Calculated properties

[HSE06 on r²SCAN geometries] amorphous In-Zn mixed oxide with a molar In-to-Zn ratio of 1:1, Zn atom (bonded to 4 O; 3.06 Å from the defect) at interstitial H (charge -1; as a hydroxyl; nearest metals Zn at 2.4 Å, Zn at 2.5 Å, Zn at 2.8 Å, Zn at 2.8 Å and Zn at 2.8 Å) (remark: such values missed their lab check; a learned potential made the glass; it may ionize in a larger cell; metals trap two of the electrons, and in HSE06 such forms are almost never as stable as charge +1): quadrupole coupling C_Q of ⁶⁷Zn = -16.7 MHz
[HSE06 on r²SCAN geometries] amorphous In-Zn mixed oxide with a molar In-to-Zn ratio of 1:5, Zn atom (bonded to 4 O; 2.32 Å from the defect) at an O vacancy holding two H (charge +2; as one H on metal and a hydroxyl; the missing O was bonded to 4 Zn; nearest metals Zn at 1.7 Å, Zn at 2.0 Å, Zn at 2.2 Å, Zn at 2.6 Å and In at 3.1 Å) (remark: such values missed their lab check; a learned potential made the glass; includes a lasting rearrangement of the glass): quadrupole coupling C_Q of ⁶⁷Zn = -15.1 MHz
[HSE06 on r²SCAN geometries] amorphous mixed oxide of indium, gallium and zinc in the atomic proportions 2:1:3, Zn atom (bonded to 4 O at 1.90 to 2.04 Å), defect-free, quenched sample 3 (remark: such values missed their lab check; a learned potential made the glass): quadrupole coupling C_Q of ⁶⁷Zn = 22.9 MHz
[DFT (r2SCAN)] amorphous Ga-Zn mixed oxide with a molar Ga-to-Zn ratio of 1:2, Zn atom (bonded to 5 O; 4.00 Å from the defect) at an O vacancy (charge 0; the missing O was bonded to 1 Ga and 2 Zn; nearest metals Zn at 1.3 Å, Ga at 1.6 Å, Zn at 2.2 Å, Zn at 3.4 Å and Ga at 3.4 Å) (remark: such values missed their lab check; a learned potential made the glass): quadrupole coupling C_Q of ⁶⁷Zn = -19.9 MHz, field-gradient asymmetry η = 0.87
[DFT (r2SCAN)] amorphous mixed oxide of indium, gallium and zinc in the atomic proportions 3:2:1, Zn atom (bonded to 4 O; to 5 O without the defect; 3.10 Å from the defect) at an O vacancy with one H 2.4 Å away (charge -1; as H on metal; the missing O was bonded to 1 In, 1 Ga and 2 Zn; the metals nearest to the vacant site are In at 1.7 Å, In at 1.9 Å, Ga at 2.5 Å, In at 2.5 Å and In at 3.4 Å) (remark: such values missed their lab check; a learned potential made the glass; it may ionize in a larger cell; metals trap two of the electrons, and in HSE06 such forms are almost never as stable as charge +1): quadrupole coupling C_Q of ⁶⁷Zn = -19.0 MHz, field-gradient asymmetry η = 0.28
[DFT (r2SCAN)] amorphous Ga-Zn mixed oxide with a molar Ga-to-Zn ratio of 2:1, Zn atom (bonded to 4 O; 3.28 Å from the defect) at interstitial H (charge -1; as H on metal; nearest metals Ga at 1.6 Å, Zn at 2.1 Å, Ga at 2.3 Å, Ga at 2.9 Å and Ga at 3.1 Å) (remark: such values missed their lab check; a learned potential made the glass; usually not the lowest form at this charge; includes a lasting rearrangement of the glass): quadrupole coupling C_Q of ⁶⁷Zn = 29.6 MHz, field-gradient asymmetry η = 0.54
[DFT (r2SCAN)] amorphous InGaZnO4 (cooled at 3 K/ps), Zn atom (bonded to 4 O; 3.70 Å from the defect) at an O vacancy holding one H (charge -1; as H on metal; the missing O was bonded to 2 In and 1 Zn; nearest metals In at 1.8 Å, In at 1.9 Å, Zn at 2.2 Å, Ga at 3.3 Å and Zn at 3.5 Å) (remark: such values missed their lab check; a learned potential made the glass; it may ionize in a larger cell; metals trap two of the electrons, and in HSE06 such forms are almost never as stable as charge +1): quadrupole coupling C_Q of ⁶⁷Zn = -20.0 MHz, field-gradient asymmetry η = 0.71
[LAK on r²SCAN geometries] amorphous Ga-Zn mixed oxide with a molar Ga-to-Zn ratio of 1:5, Zn atom (bonded to 4 O; 3.38 Å from the defect) at interstitial H (charge +1; as a hydroxyl; nearest metals Zn at 2.4 Å, Zn at 2.5 Å, Zn at 2.6 Å, Zn at 2.8 Å and Zn at 2.8 Å) (remark: such values missed their lab check; a learned potential made the glass): quadrupole coupling C_Q of ⁶⁷Zn = 30.9 MHz
[HSE06 on r²SCAN geometries] amorphous mixed oxide of indium, gallium and zinc in the atomic proportions 2:3:1, Zn atom (bonded to 3 O; 3.44 Å from the defect) at an O vacancy with one H 2.5 Å away (charge -1; as H on metal; the missing O was bonded to 2 Ga and 1 Zn; the metals nearest to the vacant site are Ga at 1.4 Å, Zn at 1.6 Å, Ga at 2.9 Å, Ga at 3.4 Å and Zn at 3.4 Å) (remark: such values missed their lab check; a learned potential made the glass; metals trap two of the electrons, and in HSE06 such forms are almost never as stable as charge +1): quadrupole coupling C_Q of ⁶⁷Zn = 58.9 MHz
[DFT (r2SCAN)] amorphous Ga-Zn mixed oxide with a molar Ga-to-Zn ratio of 1:1, Zn atom (bonded to 4 O; 3.60 Å from the defect) at interstitial H (charge +1; as a hydroxyl; nearest metals Ga at 2.4 Å, Zn at 2.6 Å, Ga at 2.7 Å, Zn at 2.9 Å and Ga at 3.1 Å) (remark: such values missed their lab check; a learned potential made the glass): quadrupole coupling C_Q of ⁶⁷Zn = -20.3 MHz, field-gradient asymmetry η = 0.70
[HSE06 on r²SCAN geometries] amorphous Ga-Zn oxide (Ga:Zn = 5:1), Zn atom (bonded to 6 O at 1.95 to 2.39 Å), defect-free, quenched sample 5 (remark: such values missed their lab check; a learned potential made the glass): quadrupole coupling C_Q of ⁶⁷Zn = 13.1 MHz
[DFT (r2SCAN)] amorphous mixed oxide of indium, gallium and zinc in the atomic proportions 1:4:1, Zn atom (neighbours O at 1.88, 1.93, 2.07 and 2.08 Å; nearest metal Ga at 2.85 Å; 2.22 Å from the defect) at an O vacancy (charge +2; the missing O was bonded to 1 In, 2 Ga and 1 Zn; nearest metals Ga at 1.9 Å, Zn at 2.2 Å, In at 2.3 Å, Ga at 2.4 Å and Ga at 3.5 Å) (remark: such values missed their lab check; a learned potential made the glass; includes a lasting rearrangement of the glass): quadrupole coupling C_Q of ⁶⁷Zn = 37.1 MHz, field-gradient asymmetry η = 0.49
[DFT (r2SCAN)] amorphous mixed oxide of indium, gallium and zinc in the atomic proportions 5:1:6, Zn atom (bonded to 4 O; 3.79 Å from the defect) at an O vacancy holding one H (charge -1; as H on metal; the missing O was bonded to 1 In, 1 Ga and 2 Zn; nearest metals Ga at 1.5 Å, Zn at 1.9 Å, In at 2.0 Å, Zn at 2.7 Å and Zn at 2.8 Å) (remark: such values missed their lab check; a learned potential made the glass; it may ionize in a larger cell; metals trap two of the electrons, and in HSE06 such forms are almost never as stable as charge +1): quadrupole coupling C_Q of ⁶⁷Zn = 19.6 MHz, field-gradient asymmetry η = 0.57
[HSE06 on r²SCAN geometries] amorphous mixed oxide of indium, gallium and zinc in the atomic proportions 3:1:1, Zn atom (bonded to 4 O; to 3 O without the defect; 3.31 Å from the defect) at an O vacancy (charge +2; the missing O was bonded to 3 In; nearest metals In at 2.4 Å, In at 2.5 Å, In at 3.0 Å, Zn at 3.1 Å and In at 3.2 Å) (remark: such values missed their lab check; a learned potential made the glass): quadrupole coupling C_Q of ⁶⁷Zn = 33.0 MHz
[HSE06 on r²SCAN geometries] amorphous In-Zn oxide (In:Zn = 1:3), Zn atom (bonded to 4 O; 3.94 Å from the defect) at an O vacancy (charge 0; the missing O was bonded to 4 Zn; nearest metals Zn at 1.2 Å, Zn at 1.5 Å, Zn at 2.6 Å, Zn at 3.0 Å and Zn at 3.0 Å) (remark: such values missed their lab check; a learned potential made the glass; it may ionize in a larger cell; includes a lasting rearrangement of the glass): quadrupole coupling C_Q of ⁶⁷Zn = -13.1 MHz
[DFT (r2SCAN)] amorphous In-Ga-Zn oxide (In:Ga:Zn = 1:1:4), Zn atom (bonded to 5 O at 1.95 to 2.32 Å), defect-free, quenched sample 5 (remark: such values missed their lab check; a learned potential made the glass): quadrupole coupling C_Q of ⁶⁷Zn = -20.9 MHz, field-gradient asymmetry η = 0.62
[LAK on r²SCAN geometries] amorphous In-Zn mixed oxide with a molar In-to-Zn ratio of 1:2, Zn atom (bonded to 4 O; 2.60 Å from the defect) at an O vacancy holding two H (charge 0; as two H on metals; the missing O was bonded to 1 In and 3 Zn; nearest metals Zn at 1.8 Å, In at 1.8 Å, Zn at 2.2 Å, Zn at 2.7 Å and In at 3.2 Å) (remark: such values missed their lab check; a learned potential made the glass): quadrupole coupling C_Q of ⁶⁷Zn = -14.9 MHz
[HSE06 on r²SCAN geometries] amorphous mixed oxide of indium, gallium and zinc in the atomic proportions 1:1:2, Zn atom (neighbours O at 1.83, 1.93 and 2.02 Å; nearest metal In at 3.19 Å; 2.32 Å from the defect) at an O vacancy (charge +2; the missing O was bonded to 2 In and 2 Zn; nearest metals Zn at 2.3 Å, In at 2.3 Å, In at 2.3 Å, Zn at 2.8 Å and Zn at 3.2 Å) (remark: such values missed their lab check; a learned potential made the glass): quadrupole coupling C_Q of ⁶⁷Zn = 51.1 MHz, field-gradient asymmetry η = 0.79
[HSE06 on r²SCAN geometries] amorphous In-Zn mixed oxide with a molar In-to-Zn ratio of 2:1, Zn atom (bonded to 4 O; 3.69 Å from the defect) at an O vacancy holding one H (charge -1; as H on metal; the missing O was bonded to 3 In; nearest metals In at 1.8 Å, In at 2.0 Å, In at 3.0 Å, In at 3.5 Å and Zn at 3.5 Å) (remark: such values missed their lab check; a learned potential made the glass; it may ionize in a larger cell; metals trap two of the electrons, and in HSE06 such forms are almost never as stable as charge +1; includes a lasting rearrangement of the glass): quadrupole coupling C_Q of ⁶⁷Zn = -30.6 MHz
[LAK on r²SCAN geometries] amorphous mixed oxide of indium, gallium and zinc in the atomic proportions 1:3:6, Zn atom (bonded to 4 O and 1 H; to 4 O without the defect; 1.90 Å from the defect) at interstitial H (charge -1; as H on metal; nearest metals In at 1.8 Å, Zn at 1.9 Å, Zn at 2.5 Å, Zn at 3.0 Å and Zn at 3.0 Å) (remark: such values missed their lab check; a learned potential made the glass; usually not the lowest form at this charge): quadrupole coupling C_Q of ⁶⁷Zn = 15.2 MHz
[HSE06 on r²SCAN geometries] amorphous mixed oxide of indium, gallium and zinc in the atomic proportions 5:1:3, Zn atom (bonded to 4 O at 1.90 to 2.09 Å), defect-free, quenched sample 6 (remark: such values missed their lab check; a learned potential made the glass): quadrupole coupling C_Q of ⁶⁷Zn = 27.9 MHz